compound & space group & system & functional & remark & result \\
\hline
ordered PbS$_{0.6}$Se$_{0.2}$Te$_{0.2}$ & Imm2, no. 44 & - & r2SCAN & - & atomic volume 28.9 Å^3/atom \\
CsRb$_{2}$Ag$_{3}$As$_{2}$ & R$\bar{3}$m, no. 166 & - & TM & - & ΔE$_{f}$ -0.33 eV per atom \\
strontium nitride fluoride & - & (001) slab, about 13 Å thick & HSE06 & - & electron affinity 1.22 eV \\
NiAu$_{4}$Zn$_{3}$(110) slab & P4/mmm, no. 123 & 4.4 Å film & r2SCAN & - & surface energy 0.91 J m-2 \\
CaRh$_{2}$GaSi(100) slab & I4mm, no. 107 & 8.2 Å film & r2SCAN+D3(BJ) & - & DOS within ~0.2 eV of E$_{F}$ 0.531 states/eV per atom \\
Cu4AlGa3O8 & C2/m & - & r2SCAN & doubtful & directional harmonic mean hole mass ⟨1/m$_{h}$*⟩⁻¹ 3.853 m0 \\
Ca3Mg4La & P4/mmm & - & SCAN & - & DOS within ~0.4 eV of E$_{F}$ 0.901 states/eV per atom \\
Sr2Cu2Zn & C2/m & Li substituting for Cu, 1 in 14 & PET-OMat-S (machine-learned potential) & - & substitution energy E$_{sub}$ 0.10 eV \\
In6GaBi2 & - & (001) film, about 8 Å thick (on the ordered crystal's own axes), with Hg for the outermost In & PBEsol & doubtful & DOS within ~0.2 eV of E$_{F}$ 0.491 states/eV per atom \\
Ba$_{2}$MgAu$_{4}$Ge$_{3}$ & P$\bar{4}$m2, no. 115 & - & r2SCAN & - & DOS within ~0.4 eV of E$_{F}$ 0.415 states/eV per atom \\
Be$_{6}$NiZn(11$\bar{2}$0) slab & R$\bar{3}$m, no. 166 & 5.5 Å film & SG4 & doubtful: it includes the strain energy of another functional's geometry & surface energy 1.96 J m-2 \\
strontium tetraborate & Pmn2$_{1}$, no. 31 & N-on-O substitution (site 3 of 4), 1 in 28 & r2SCAN & doubtful: the cell isn't fully relaxed & M$_{tot}$ per cell 1 μ_B; largest atomic spin magnetic moment 0.500 μ_B \\